DFT results

aqueous cleavage of the Si-N bond of Si(SiH3)(NH2)2-NHSiH3 (a cluster model of silicon-rich nitride) by H3PO4, 1 M etchant, 3 more waters treated explicitly, associative channel by r2SCAN-D4/SMD//B3LYP-D4 (remark: this method missed its lab check; no saddle was found, so a constrained structure stands in for it) → ΔG at 25 °C from the separated reactants to the first transition state (Si–O bond formation with hydrogen transfer) 14.3 kJ/mol, Gibbs free energy of the fourth transition state (Si-N bond cleavage) relative to the separated reactants at 25 °C -30.3 kJ/mol
gas-phase dissociative ionization e⁻ + BEtCl → BCl + C2H5⁺ + 2 e⁻ by B2GP-PLYP-D3(BJ)//ωB97X-D3(BJ) (remark: not checked against measurements) → 0 K thermochemical threshold energy 10.77 eV
interstitial H in a heterostructure of amorphous Ta₂O₅ between TiN(001) electrodes carrying 5.2 extra O per square nanometre, z = 10.4 Å from the electrode's outer plane, interface 2, within a-Ta₂O₅, 8.6×10¹³ cm⁻² by HSE06 (remark: one site in one model) → equilibrium defect charge state at the electrode's Fermi level 1 e, Bader electron transfer from the defect to the electrode 0.30, length of the shortest bond formed by the H atom, with O 0.980 Å, charge state of the H atom by Bader charge partitioning 0.62 e
hydroxylated monoclinic ZrO₂(-111) surface (4.5 bridging OH/nm²), C atom (bonded to 3 H and C) of intact adsorbed EtSH, coverage 0.75 × 10¹⁴ cm⁻² by PBEsol ΔSCF on r2SCAN+rVV10 geometries (remark: not checked against measurements; at best metastable, as a reacted form is lower) → C 1s ΔBE vs. C bonded to 3 H and C in EtSH gas -0.88 eV
Cu₂O(100) model of the Cu native oxide, with 5.6 bridging OH sites per nm², reaction O-H* + RuCpEt(CO)2 → O-RuEt(CO)2* + CpH (RuCpEt(CO)2 = dicarbonyl(cyclopentadienyl)(ethyl)ruthenium), in-plane cell area 1.43 nm² by r2SCAN+rVV10 → ΔE_ZPE of the transition state with respect to the isolated reactants -0.12 eV
H_i defect in amorphous In-Ga-Zn oxide, cation ratio In:Ga:Zn = 1:3:6, q = -1, H–In = 1.86 and 2.12 Å, nearest O at 2.62 Å from H by r²SCAN (remark: a learned potential made the glass; this method's wavenumbers just missed their lab check) → ω_max of H (harmonic) 1390 cm⁻¹, Bader charge of H -0.45 e
one copper atom on an unsupported, defect-free monolayer of 1H-MoTe₂, at its most stable site by r2SCAN+rVV10 → d_⊥ from the sheet mid-plane 0.74 Å, Bader charge of Cu -0.14 e, Hirshfeld atomic spin moment, Cu 0.06 Bohr magnetons, net spin moment 1 Bohr magnetons, minimum Cu–Mo distance 2.44 Å, minimum Cu–Te distance 2.45 Å
pseudomorphic V on Ir(111), 3 monolayers by r2SCAN+rVV10 → work function 4.45 eV, d_min between first-ML atoms and substrate Ir 2.60 Å, Bader charge per atom in the first layer 0.48 e, abs(m_s) per atom in the topmost layer, Hirshfeld partitioning 1.29 Bohr magnetons, d-band centre of the outermost atomic layer, referenced to the Fermi energy 0.71 eV
Σ43 (335)[1-10] symmetric tilt grain boundary in rock-salt MgO by r²SCAN (remark: from thin grains and few k-points, so it can be tenths of an eV off; the two grains' band edges are offset, which narrows the gap) → highest filled level measured from the bulk valence band maximum 0.19 eV, lowest unoccupied level relative to the bulk CBM -1.01 eV
amorphous InGaZnO4 of low density (5.24 g/cm³), In atom (bonded to 5 O; 2.59 Å from the defect) at interstitial H (charge +1; as a hydroxyl; nearest metals In at 2.6 Å, In at 2.6 Å, In at 2.9 Å, Ga at 3.1 Å and In at 3.1 Å) by r²SCAN (remark: not checked against measurements; a learned potential made the glass; without the cell's charged background, about 0.2 eV higher per unit of positive charge; with the core hole its sign may differ) → initial-state In 1s core-level shift (CLS) from the mean In binding energy in the defect-free film 0.07 eV, ΔE_B(In 1s, initial state) with respect to the same site in the defect-free cell 0.14 eV
(NH₂ + H)/AlN(10-10) at full coverage (one NH₂ atop each surface Al, one H atop each surface N), band of the N-H stretch of hydrogen-bonded NH2 bonded to Al (one mode per cell) at the reacting site after the step N-H* + SiMe3(NMe2) → N-SiMe3* + HNMe2, 0.9 nm² per periodic cell by r2SCAN+rVV10 (remark: the product may have lower forms; rough for a hydrogen-bonded group) → anharmonic wavenumber estimated from a Morse potential 3271 cm⁻¹
amorphous In-Ga-Zn oxide (In:Ga:Zn = 1:3:2), O atom (neighbours Ga at 1.81 Å (which has 4 O), Zn at 1.93 Å (4 O), In at 2.09 Å (5 O)), defect-free, quenched sample 4, 1 eV broadening, energy scale calibrated to ZnO's measured peak by r2SCAN with half a core hole (remark: not checked against measurements; a learned potential made the glass) → O K-edge absorption cross section at the 1st of 3 peaks 1.19 Mb, O K-edge XAS intensity at the top of peak 2 of 3 (as a cross section) 0.68 Mb, photoabsorption cross-section σ at the 3rd of 3 O K-edge peaks 0.51 Mb
gaseous Si(GeH3)(OMe)3, name: (germyl)trimethoxysilane by binary-encounter-Bethe (BEB) theory on Hartree-Fock orbitals with an ωB97M-V threshold (remark: not checked against measurements) → electron-impact ionisation rate coefficient for Maxwellian electrons at kT = 2 eV 3e-16 m³/s, electron-impact ionisation rate coefficient for Maxwellian electrons at kT = 3 eV 2.7e-15 m³/s, electron-impact ionisation rate coefficient for Maxwellian electrons at kT = 5 eV 2e-14 m³/s, electron-impact ionisation rate coefficient for Maxwellian electrons at kT = 10 eV 1.2e-13 m³/s
amorphous In-Ga-Zn oxide (In:Ga:Zn = 4:1:1), O atom (bonded to 4 In; 2.59 Å from the defect) at an O vacancy holding one H (charge +1; as H on metal; the missing O was bonded to 3 In and 1 Ga; nearest metals In at 2.2 Å, In at 2.2 Å, In at 2.3 Å, Ga at 2.4 Å and In at 3.1 Å) by LAK on r2SCAN geometries (remark: such values missed their lab check; a learned potential made the glass; the sign means little, as η is near 1) → ¹⁷O C_Q 2.74 MHz
gaseous NbMe⁻, quartet, anion of: methylniobium by ωB97M-V//ωB97X-D3(BJ) (remark: a ground state's spin is unsure) → ΔE(quartet → sextet) excluding zero-point energy 0.22 eV
gas-phase electron-impact dissociative ionization e + MoFCl₄ → MoFCl₃⁺ + Cl + 2e by CCSD(T)//ωB97X-D3(BJ) (remark: not checked against measurements; some of this molecule's thresholds have a large triples correction) → 0 K thermochemical threshold energy 11.03 eV
hexagonal cadmium sulphide, B dopant on a S site (BS) by r2SCAN+rVV10 with HSE06 band edges → ZPL position for electron capture by a center of charge +3 1.36 eV, d_FC (electron capture, initial charge state +3) 1.21 eV, average phonon energy for electron capture in charge state +3 5 meV, lower-bound Huang-Rhys factor for capture of an electron by the defect with charge +3 262.7, classical barrier height E_b for radiationless electron capture at defect charge +3 0.00 eV
wurtzite Ga0.75Sc0.25N with La on 12.5% of the cation sites, stress-free, one quasi-random Ga30Sc12La6N48 cell by HSE06 (remark: not checked against measurements) → squared thickness-mode coupling factor k_t² 9.8 %
c-silicon, substitutional Au impurity (AuSi), in the q = +1 charge state by r²SCAN (remark: rough, as its electronic state depends on the k-points; rough, as an atom is too loosely held to be harmonic; sensitive to a small gap between the defect's levels) → minimum principal value of the onsite force-constant tensor Φ_ii of the gold atom 7.8 eV/Å², on-site IFC of Au (intermediate axis) 7.8 eV/Å², Au self-force constant along the stiffest principal axis 13.4 eV/Å²
surface reaction CHNH₂* → CNH₂* + H* on the Ni-terminated δ-Ni₂Si(100) surface (axes b < a < c) by optB88-vdW//rev-vdW-DF2 (remark: not checked against measurements) → reaction energy with each species adsorbed separately 0.49 eV
elementary step CH₂OH* + * → CH₂* + OH* on tetragonal WSi₂(112) with Si termination by harmonic transition-state theory on r2SCAN+rVV10//rev-vdW-DF2 (remark: the same calculation in rev-vdW-DF2 missed its lab check on barriers; the surface itself rearranges) → base-10 logarithm of the per-site reverse rate constant in s⁻¹ at 300 °C and unit coverages -9.7
wurtzite ZnO (P63mc), N on O's site, charge 0, spin 1/2, about Cs symmetry, nucleus: O with 4 Zn at 1.96 to 1.98 Å, 3.27 Å from the atom with the most spin, mean of 2 alike by HSE06 (remark: its structure isn't quite that of the measured centre) → isotropic hyperfine parameter a for ¹⁷O 1.14 MHz, A_dip(¹⁷O) (A∥ = A_iso + 2A_dip) -1.16 MHz, ¹⁷O quadrupole coupling constant -0.27 MHz, η_Q 0.79, spin-up minus spin-down electron count in the atom's Voronoi cell 0.004 electrons, N_p↑ − N_p↓ in the atom's PAW sphere 0.004 electrons
a free-standing (001) film of 6 cation layers cut from polar orthorhombic (Pca21) HfO2, polar axis c, 1×2 cell, with 2 × (OH⁻ added on the positive face and H⁺ added on the negative face), doped with 1 La for Hf and 1 F for O per 52 Å² cell, dopants in the outermost cation layer at the polarization's negative face by r2SCAN on r2SCAN+rVV10 geometries (remark: not checked against measurements) → solution energy (taking up hexagonal La2O3 and HF and giving off monoclinic HfO2 and H2O) -2.889 eV per La
gas-phase reaction BiH2(vinyl) → BiH2 + vinyl by PBE0-D3(BJ) (remark: not checked against measurements) → bond strength as the dissociation enthalpy at T = 298 K 229.6 kJ/mol, ΔrS(298 K, 1 bar) 161 J/(mol K)